Crystal; Symmetry; Case; Theory; Remark; Result
rhombohedral lanthanum aluminate; R-3c; As_La; r2SCAN with HSE06 band edges; such peaks were too low in GaN; emission peak energy for radiative hole capture in charge state -1 2.43 eV
Ga3AlP4; P-43m; C_Al, ordered alloy; r2SCAN with HSE06 band edges; "a charge may not be stable; such peaks were too low in GaN; this method missed its lab check on levels"; emission peak energy for radiative hole capture in charge state 0 0.68 eV
BiSbTe3; P2/m; Co_Sb, ordered alloy; r2SCAN+rVV10 with HSE06 band edges; "an unsure finite-size correction; a charge may not be stable; such peaks were too low in GaN; this method missed its lab check on levels"; emission peak energy for radiative hole capture in charge state -2 0.33 eV